Calculations on a parallel bilayer of GaSe midway between AbbA BccB and AbbA CaaC stacking (under a vertical pressure of 8 GPa, sites lettered from the bottom, anions in capitals) with optB86b-vdW (remark: not checked against measurements; sensitive to the choice of valence shells) yield a relative energy (enthalpy) with respect to AbbA BccB stacking of 84.74 meV per unit cell and an interlayer distance between facing atomic planes of 2.658 Å.